r²SCAN run on Bi at the coincidence interface of Cu(111) with Ti(0001), one solute atom per 0.66 nm², matched at 4:3 surface cells, rotated by 30°, Ti strained by -0.6% and -0.6% (remark: this method missed its lab check; an idealized interface, with no sites tried inside the Ti; the conductor would break within itself first) finished: Rice-Wang change in work of separation per solute atom, solute on the Cu fracture surface (negative if embrittling) = -2.36 eV, areal change in interface separation energy caused by the solute, solute left on the Cu surface = -0.57 J m⁻²
GGA-PBEsol run on Re at the Cu(111)/TaN(0001) coincidence interface with N-terminated WC-type TaN, 1 solute per 0.66 nm², 4:3 surface unit cell match, twist angle 30°, TaN strain -0.6% and -0.6% (remark: the same calculation in r2SCAN missed its lab check; an idealized interface, with no sites tried inside the TaN; the fracture surfaces are metastable) finished: Rice-Wang change in work of separation per solute atom, solute on the Cu fracture surface (negative if embrittling) = 1.12 eV
r²SCAN run on Mo-site Al at the commensurate MoSi2(110)/TaN(0001) heterointerface, with tetragonal MoSi2 and N-terminated TaN of WC type, 1 solute per 0.71 nm², 4:9 surface unit cell match, twist angle 0.1°, TaN strain 2.8% and 2.5% (remark: this method missed its lab check; an idealized interface, with no sites tried inside the TaN; a lower, rearranged form isn't counted; may not be fully relaxed; the host has moments that may be an artifact; the fracture surfaces are metastable) finished: effect of solute on work of separation, per solute atom, Rice-Wang (positive = cohesion-enhancing, negative = embrittling), TaN-side fracture surface carrying the solute = -1.81 eV, ΔW_sep (solute on the TaN fracture surface) = -0.41 J m⁻²
r²SCAN run on Ga at the Σ11 (332)[1-10] STGB in bcc Mo, one impurity atom per 0.93 nm² (remark: only its sign was checked against measurements) finished: solute-induced change in the work of separation per solute atom in the Rice-Wang model, lowest-energy site on either fracture surface (negative = embrittling) = -0.91 eV, change in work of separation per area, solute in the most favourable surface site on either side of the fracture = -0.16 J m⁻²